DFT results

formula	space group	case	method	remark	result
SiGe	P-6m2	+1.5% biaxial strain in the (10-10) plane, other dimensions held	GFN1-xTB (tight binding)	-	E_strained − E_unstrained 5.541 meV per atom; average in-plane stress (tensile positive) 2.436 GPa
Nb2MoO8	Cmm2	-1.2% uniaxial strain along [010]	WC	-	E_strained − E_unstrained 1.886 meV per atom; tension-positive uniaxial stress -3.738 GPa
Mn3Co4Pt	P-4m2	+3% shear strain between [100] and [001]	SevenNet-0 (machine-learned potential)	-	E_strained − E_unstrained 2.144 meV per atom; τ_shear 1.978 GPa
Cu2CdGeTe4	#82	-1.5% isotropic strain within the (001) plane	r²SCAN	-	E_strained − E_unstrained 2.683 meV per atom; average in-plane stress (tensile positive) -0.976 GPa
PtIn2GeO6	#146	ε_[0001] = +1.2%, uniaxial	r²SCAN+D3(BJ)	-	E_strained − E_unstrained 0.636 meV per atom; tension-positive uniaxial stress 1.432 GPa
B19 VPt	#51	ε_[100] = +2.4%, uniaxial	MEAM (force field)	-	E_strained − E_unstrained 9.736 meV per atom; tension-positive uniaxial stress 8.364 GPa
ordered Sn0.5Ge0.5Se0.5Te0.5	#6	+3% equibiaxial strain in (001), other strain components zero	r²SCAN+rVV10	-	E_strained − E_unstrained 10.78 meV per atom; average in-plane stress (tensile positive) 2.014 GPa
ordered Cd0.8Zn0.2S	#119	-0.8% isotropic strain within the (001) plane	Stillinger-Weber (force field)	-	E_strained − E_unstrained 1.185 meV per atom; average in-plane stress (tensile positive) -1.009 GPa
HoSCl	Pmmn	+0.75% uniaxial strain along [001]	SevenNet-0+D3(BJ) (machine-learned potential)	-	E_strained − E_unstrained 0.109 meV per atom; tension-positive uniaxial stress 0.174 GPa
CuBC4N4	#215	+2% equibiaxial strain in (110), other strain components zero	GGA-PBEsol	-	E_strained − E_unstrained 4.882 meV per atom; average in-plane stress (tensile positive) 2.770 GPa
Lu2AlNbO7	#8	+1.6% isotropic strain within the (001) plane	r²SCAN	-	E_strained − E_unstrained 4.198 meV per atom; average in-plane stress (tensile positive) 3.219 GPa
Ca2TiSnPN3	#6	-1.2% isotropic strain within the (001) plane	PET-OMAD-S (machine-learned potential)	-	E_strained − E_unstrained 2.884 meV per atom; average in-plane stress (tensile positive) -2.603 GPa
NaCu2VS4	P-42m	-1.2% uniaxial strain along [110]	SevenNet-l3i5 (machine-learned potential)	-	E_strained − E_unstrained 0.403 meV per atom; tension-positive uniaxial stress -0.435 GPa
Ga6AlPSb6	Imm2	-3% biaxial strain in the (001) plane, other dimensions held	PET-OMat-S (machine-learned potential)	-	E_strained − E_unstrained 19.14 meV per atom; average in-plane stress (tensile positive) -3.839 GPa
ordered MgTe0.2Se0.8	#71	+1% isotropic strain within the (100) plane	CHGNet 0.3.0 (machine-learned potential)	-	E_strained − E_unstrained 1.249 meV per atom; average in-plane stress (tensile positive) 0.864 GPa
Zr3GeO8	#121	ε_[001] = -1.6%, uniaxial	PET-OMAD-S (machine-learned potential)	-	E_strained − E_unstrained 2.531 meV per atom; tension-positive uniaxial stress -4.739 GPa
PdCuAsO	P4/nmm	+1.5% biaxial strain in the (001) plane	r²SCAN	doubtful	E_strained − E_unstrained 4.515 meV per atom
ZrIrGa5	#123	+1% isotropic strain within the (001) plane	MACE-MPA-0 (machine-learned potential)	-	E_strained − E_unstrained 1.715 meV per atom; average in-plane stress (tensile positive) 1.565 GPa
ordered Sr0.75Ca0.25Se	#221	applied [110]–[001] shear of +2.25%	GGA-PBEsol	-	E_strained − E_unstrained 1.007 meV per atom; τ_shear 0.502 GPa
CuAu-ordered Ga2PAs	P-4m2	-1% biaxial strain in the (001) plane	DFT-LDA	-	E_strained − E_unstrained 1.776 meV per atom; average in-plane stress (tensile positive) -1.376 GPa
Sc5Pt4Sn	#123	ε_[100] = +1.6%, uniaxial	r²SCAN	doubtful: the k-mesh, or the interpolation on it, may be too coarse	E_strained − E_unstrained 0.695 meV per atom; tension-positive uniaxial stress 0.245 GPa
rock-salt YN	Fm-3m	-0.75% uniaxial strain along [001]	TM	-	E_strained − E_unstrained 0.883 meV per atom; tension-positive uniaxial stress -2.438 GPa
Pb2LiCuS2F2	#115	-3.6% equibiaxial strain in (001), other strain components zero	CHGNet 0.3.0+D3(BJ) (machine-learned potential)	-	E_strained − E_unstrained 23.01 meV per atom; average in-plane stress (tensile positive) -6.598 GPa
anatase TiO2	I41/amd	+2% biaxial strain in the (001) plane	PET-OMat-S (machine-learned potential)	-	E_strained − E_unstrained 8.163 meV per atom; average in-plane stress (tensile positive) 5.397 GPa